Simulation summary

the F interstitial at the (111) twin boundary of MnP-type NiSi (0.88 solutes per nm² of boundary) was studied in r²SCAN (remark: not checked against measurements), where its segregation energy from the same sort of site in bulk NiSi (negative if bound) at the most stable site equals -1.65 eV.